We ran r2SCAN meta-GGA on substitutional Zn on the As site in silver thioarsenate (Pmn21, no. 31) (substitution level 1/4) and found that its unit-cell edge length a is 7.819 Å, its b-axis lattice constant is 6.907 Å, its lattice parameter c is 6.657 Å, its avg. dopant–NN distance (4 neighbors) is 2.292 Å and its per-atom volume change ΔV/V0 is -0.617 %.